compound & case & functional & remark & result \\
\hline
saddle point for the gas-phase MoOCl$_{4}$ + H$_{2}$O$_{2}$ → MoO(OOH)Cl$_{3}$ + HCl protonolysis reaction & S = 0 pathway & ωB97X-D3(BJ) & - & forming H–Cl bond length 1.50 Å; Mayer bond order of the forming H-Cl bond 0.58 \\
gas-phase silyl-transfer TS leading from the reactants SiCl(CH$_{3}$)$_{3}$ and SiH$_{4}$ to the products CH$_{3}$Si(CH$_{3}$)$_{2}$SiH$_{3}$ and HCl & S = 0 pathway & ωB97X-D3(BJ) & - & forming H–Cl bond length 1.84 Å; Mayer bond order of the forming H-Cl bond 0.21 \\
intermediate of the gas-phase reaction SiCl(CH3)3 + Si(NH2)(OSiH3)3 → Si(CH3)3(NHSi(OSiH3)3) + HCl & singlet, whose only reacting bonds are the old H-N and the new Si-N; second reactant: a molecular model of an amino group on oxide; surface modeled: silicon oxynitride & ωB97X-D3(BJ) & - & separation of the hydrogen and chlorine atoms between which the reaction forms a bond 1.80 Å; H-Cl Mayer bond order (bond formed by the reaction) 0.38 \\
reactant complex (RC) of the protolysis TaCl$_{5}$(g) + HCOOH(g) → Ta(HCOO)Cl$_{4}$(g) + HCl(g) & multiplicity: singlet & ωB97X-D3(BJ) & - & separation of the hydrogen and chlorine atoms between which the reaction forms a bond 2.08 Å; H-Cl Mayer bond order (bond formed by the reaction) 0.14 \\
PtCl2(CO)2 + HCOOH → Pt(HCOO)Cl(CO)2 + HCl TS (protolysis, gas phase) & singlet path & ωB97X-D3(BJ) & - & forming H–Cl bond length 1.80 Å; Mayer bond order of the forming H-Cl bond 0.30 \\
gas-phase complex formed between HfCl$_{4}$ and Si(OOH)(OSiH$_{3}$)$_{3}$ before they react to yield Hf(OOSi(OSiH$_{3}$)$_{3}$)Cl$_{3}$ and HCl & singlet; second reactant: a molecular model of a hydroperoxide; surface modeled: silica & ωB97X-D3(BJ) & - & separation of the hydrogen and chlorine atoms between which the reaction forms a bond 2.20 Å; H-Cl Mayer bond order (bond formed by the reaction) 0.10 \\
saddle point for the gas-phase SiH$_{2}$Cl$_{2}$ + CH$_{3}$CH(CH$_{3}$)OH → SiH$_{2}$ClOCH(CH$_{3}$)$_{2}$ + HCl protonolysis reaction & S = 0 pathway & ωB97X-D3(BJ) & - & forming H–Cl bond length 1.73 Å; Mayer bond order of the forming H-Cl bond 0.37 \\
gas-phase reaction MoOCl4 + Si(OH)2(OSiH3)2 → MoO(OSi(OH)(OSiH3)2)Cl3 + HCl & second reactant: a molecular model of a geminal silanol; surface modeled: silica & ωB97X-D3(BJ) & - & H-Cl distance (new bond, second product) 1.28 Å; BO_Mayer(H–Cl) of the new bond in product 2 0.99 \\
gas-phase complex formed between HfCl$_{4}$ and Si(NH$_{2}$)(OSiH$_{3}$)$_{3}$ before they react to yield Hf(NHSi(OSiH$_{3}$)$_{3}$)Cl$_{3}$ and HCl & singlet; second reactant: a molecular model of an amino group on oxide; surface modeled: silicon oxynitride & ωB97X-D3(BJ) & - & separation of the hydrogen and chlorine atoms between which the reaction forms a bond 2.79 Å; H-Cl Mayer bond order (bond formed by the reaction) 0.00 \\
reactant complex (RC) for MoOCl$_{4}$ + B(OH)(OSiH$_{3}$)$_{2}$ → MoO(OB(OSiH$_{3}$)$_{2}$)Cl$_{3}$ + HCl in the gas phase & singlet; second reactant: a molecular model of boron's hydroxyl; surface modeled: silica & ωB97X-D3(BJ) & - & separation of the hydrogen and chlorine atoms between which the reaction forms a bond 2.84 Å; H-Cl Mayer bond order (bond formed by the reaction) 0.00 \\
transition state of the gas-phase reaction HfCpCl3 + Si(NH2)4 → Hf(NHSi(NH2)3)CpCl2 + HCl & singlet path; second reactant: a molecular model of an amino group; surface modeled: silicon nitride & ωB97X-D3(BJ) & another of the model's groups binds in the highest saddle, which may lie too low & forming H–Cl bond length 1.39 Å; Mayer bond order of the forming H-Cl bond 0.74 \\
saddle point for the gas-phase SiCl$_{4}$ + HI → SiCl$_{3}$I + HCl protonolysis reaction & S = 0 pathway & ωB97X-D3(BJ) & - & forming H–Cl bond length 1.43 Å; Mayer bond order of the forming H-Cl bond 0.62 \\
gas-phase reaction MoCl5 + HOSiH2OSiH2OH → Mo(OSiH2OSiH2OH)Cl4 + HCl & second reactant: a molecular model of a pair of neighbouring silanols; surface modeled: silica & ωB97X-D3(BJ) & - & H-Cl distance (new bond, second product) 1.28 Å; BO_Mayer(H–Cl) of the new bond in product 2 0.99 \\
gas-phase silyl-transfer TS leading from the reactants InCl$_{3}$ and SiHCl$_{3}$ to the products In(SiCl$_{3}$)Cl$_{2}$ and HCl & S = 0 pathway & ωB97X-D3(BJ) & - & forming H–Cl bond length 1.56 Å; Mayer bond order of the forming H-Cl bond 0.47 \\
transition state of the gas-phase reaction HfCp2Cl2 + SiH3NHSiH3 → Hf(N(SiH3)2)Cp2Cl + HCl & singlet path; second reactant: a molecular model of an imide bridge; surface modeled: silicon nitride & ωB97X-D3(BJ) & - & forming H–Cl bond length 1.49 Å; Mayer bond order of the forming H-Cl bond 0.62 \\
gas-phase reaction between MoO$_{2}$Cl$_{2}$ and HCl yielding the addition product MoO(OH)Cl$_{3}$ & - & ωB97X-D3(BJ) & - & d(H–Cl) of the broken bond in the product 3.17 Å; H-Cl Mayer BO (cleaved bond, product) 0.00; new Mo–Cl bond length in the product 2.29 Å; Mayer's bond order for the new molybdenum-chlorine bond in the reaction product 1.02; new H–O bond length in the product 0.97 Å; Mayer's bond order for the new hydrogen-oxygen bond in the reaction product 0.93 \\
reactant complex (RC) of the protolysis WOCl$_{4}$(g) + CH$_{3}$OH(g) → WO(CH$_{3}$O)Cl$_{3}$(g) + HCl(g) & multiplicity: singlet & ωB97X-D3(BJ) & - & separation of the hydrogen and chlorine atoms between which the reaction forms a bond 2.58 Å; H-Cl Mayer bond order (bond formed by the reaction) 0.00 \\
reactant complex (RC) of the protolysis WO$_{2}$Cl$_{2}$(g) + HCOOH(g) → WO$_{2}$(HCOO)Cl(g) + HCl(g) & multiplicity: singlet & ωB97X-D3(BJ) & - & separation of the hydrogen and chlorine atoms between which the reaction forms a bond 4.00 Å; H-Cl Mayer bond order (bond formed by the reaction) 0.00 \\
gas-phase silyl-transfer TS leading from the reactants CuCl and SiH$_{2}$Cl$_{2}$ to the products Cu(SiHCl$_{2}$) and HCl & S = 0 pathway & ωB97X-D3(BJ) & - & forming H–Cl bond length 1.88 Å; Mayer bond order of the forming H-Cl bond 0.24 \\
the transition state of the gas-phase protolysis MoOCl4 + HI → MoOCl3I + HCl & singlet path & ωB97X-D3(BJ) & - & forming H–Cl bond length 1.89 Å; Mayer bond order of the forming H-Cl bond 0.19 \\
gas-phase reaction MoOCl4 + Si(OH)(OSiH3)3 → MoO(OSi(OSiH3)3)Cl3 + HCl & second reactant: a molecular model of a lone silanol; surface modeled: silica & ωB97X-D3(BJ) & - & H-Cl distance (new bond, second product) 1.28 Å; BO_Mayer(H–Cl) of the new bond in product 2 0.99 \\
the gas-phase reaction HfCp2Cl2 + cyclo[NHSiH2NHSiH2] → Hf(cyclo[NSiH2NHSiH2])Cp2Cl + HCl & second reactant: a molecular model of a silazane ring of two Si; surface modeled: silicon nitride & ωB97X-D3(BJ) & - & H-Cl distance (new bond, second product) 1.28 Å; BO_Mayer(H–Cl) of the new bond in product 2 0.99 \\
gas-phase complex formed between WCl$_{5}$ and Si(OH)(CH$_{3}$)(OSiH$_{3}$)$_{2}$ before they react to yield W(OSi(CH$_{3}$)(OSiH$_{3}$)$_{2}$)Cl$_{4}$ and HCl & doublet; second reactant: a molecular model of a silanol beside a methyl; surface modeled: a low-k organosilicate & ωB97X-D3(BJ) & - & separation of the hydrogen and chlorine atoms between which the reaction forms a bond 2.67 Å; H-Cl Mayer bond order (bond formed by the reaction) 0.02 \\
pre-reactive complex in the gas-phase reaction of WCl$_{5}$ with C$_{6}$H$_{5}$OH to give W(OC$_{6}$H$_{5}$)Cl$_{4}$ and HCl & doublet; second reactant: a molecular model of a phenolic hydroxyl; surface modeled: an oxidised carbon mask, or a resist & ωB97X-D3(BJ) & - & separation of the hydrogen and chlorine atoms between which the reaction forms a bond 2.59 Å; H-Cl Mayer bond order (bond formed by the reaction) 0.00 \\
reactant complex of the gas-phase protolysis WOCl4 + (CH3)2NNH2 → WO(CH3N(CH3)NH)Cl3 + HCl & multiplicity: singlet & ωB97X-D3(BJ) & - & separation of the hydrogen and chlorine atoms between which the reaction forms a bond 2.63 Å; H-Cl Mayer bond order (bond formed by the reaction) 0.00 \\
the transition state of the gas-phase protolysis MoO2Cl2 + (CH3)3CNH2 → MoO2((CH3)3CNH)Cl + HCl & singlet path & ωB97X-D3(BJ) & - & forming H–Cl bond length 1.45 Å; Mayer bond order of the forming H-Cl bond 0.68 \\
gas-phase silyl-transfer TS leading from the reactants MoOCl$_{4}$ and SiHCl$_{3}$ to the products MoO(SiCl$_{3}$)Cl$_{3}$ and HCl & S = 0 pathway & ωB97X-V & - & forming H–Cl bond length 1.67 Å; Mayer bond order of the forming H-Cl bond 0.32 \\
the gas-phase reaction HCl + cyclo[OSiH2OSiH2] → HOSiH2OSiH2Cl & second reactant: a molecular model of a siloxane ring of two Si; surface modeled: silica & ωB97X-D3(BJ) & - & length of the first reactant's hydrogen–chlorine bond undergoing reaction 1.28 Å; Mayer bond index for the H-Cl bond that reacts in the first reactant 0.99; internuclear distance of the reacting Si–O bond in the second reactant 1.68 Å; Mayer's bond order for the reacting silicon-oxygen bond in the second-listed reactant 1.06; Hirshfeld charge of the reacting Si atom in the second reactant 0.5 e \\
gas-phase reaction WCl5 + SiH(OSiH3)3 → W(Si(OSiH3)3)Cl4 + HCl & second reactant: a molecular model of a hydride; surface modeled: silica & ωB97X-D3(BJ) & - & H-Cl distance (new bond, second product) 1.28 Å; BO_Mayer(H–Cl) of the new bond in product 2 0.99 \\
transition state of the gas-phase reaction MoOCl4 + Si(NH2)(OSiH3)3 → MoO(NHSi(OSiH3)3)Cl3 + HCl & singlet path; second reactant: a molecular model of an amino group on oxide; surface modeled: silicon oxynitride & ωB97X-D3(BJ) & - & forming H–Cl bond length 1.43 Å; Mayer bond order of the forming H-Cl bond 0.69 \\
reactant complex of the gas-phase reaction HfCpCl3 + Si(OOH)(OSiH3)3 → Hf(OOSi(OSiH3)3)CpCl2 + HCl & singlet; second reactant: a molecular model of a hydroperoxide; surface modeled: silica & ωB97X-D3(BJ) & - & separation of the hydrogen and chlorine atoms between which the reaction forms a bond 2.14 Å; H-Cl Mayer bond order (bond formed by the reaction) 0.11 \\
gas-phase complex formed between WCl$_{5}$ and Si(NH$_{2}$)$_{4}$ before they react to yield W(NHSi(NH$_{2}$)$_{3}$)Cl$_{4}$ and HCl & doublet; second reactant: a molecular model of an amino group; surface modeled: silicon nitride & ωB97X-D3(BJ) & - & separation of the hydrogen and chlorine atoms between which the reaction forms a bond 2.68 Å; H-Cl Mayer bond order (bond formed by the reaction) 0.00 \\